Computed values

Crystal & Symmetry & Method & Cell volume per atom [Å³/atom] \\
\hline
Fe₅Ni₂ & I4/mmm & r²SCAN & 11.5 \\
MgZrGa₂ & P4/mmm & r²SCAN & 17.8 \\